We ran r2SCAN+SOC on TeSe2 (space group P-3m1) (remark: The undoped crystal's own electrons and holes change the coefficient by 10 μV/K or more up to 10¹⁹ per cm³ at 300 K, up to 10²⁰ at 600 K and up to 10²⁰ at 900 K, and the second set's often at heavier doping and lower temperature too. Those values hang on the gap, and on giving electrons and holes the same relaxation time. r2SCAN usually makes a gap too narrow. HSE06 gives these bands a gap of 0.15 eV) and found that its undoped Seebeck coefficient (300 K) is 6 μV/K.
When C₆H₂KN₃O₇ (space group P2₁/m) is calculated with r2SCAN+SOC, the undoped Seebeck coefficient (900 K) is 466 μV/K.